Zn2SSe (space group I-42d) | SG4 | mean electronic dielectric constant ε∞: 6.691 | directionally averaged long-wavelength refractive index: 2.587 | ne − no: 0.005
Nb3VNi4 (space group I4mm) | DFT-LDA (remark: doubtful: it includes the strain energy of another functional's geometry) | ΔE_mix vs. P4/nmm NbNi and P4/nmm VNi: 23.16 meV/atom
Ba2CaSnSe2S2 (space group P2/m) | r²SCAN | V/N: 30.1 Å³ per atom
La2CuAg (space group R3m) | mBEEF | mean density of states in a window of roughly ±0.2 eV centred on EF: 1.300 states/eV per atom | average electron speed at the Fermi level: 1.823 10⁵ m/s
NdHI2 (space group P63/mmc), strained +0.75% in shear between [11-20] and [0001] | r2SCANh | net magnetization: 0.75 Bohr magnetons per atom
Sn5Se6 (space group C2/m) | GGA-PBEsol | formation enthalpy: -0.41 eV atom⁻¹
V3Te (space group Pm-3n) | PET-OMAD-S (machine-learned potential) | bulk modulus: 183 GPa
HgZn3Te4 (space group R3m) | PBE0-1/3 | calculated Eg^dir: 2.370 eV
HfNbN2 (space group Pmm2) | TM | mean density of states in a window of roughly ±0.2 eV centred on EF: 0.551 states/eV per atom | average electron speed at the Fermi level: 3.293 10⁵ m/s
Zr2WRh (space group P4/mmm) | HSE | bulk modulus: 180 GPa
Ga2Al2B3P7 (space group I-4m2), in the Ga2Al2B3As7 lattice | HSE | calculated Eg^dir: 1.742 eV
LaTeF (space group P-6m2) | B3PW91 | calculated VBM–CBM gap: 1.84 eV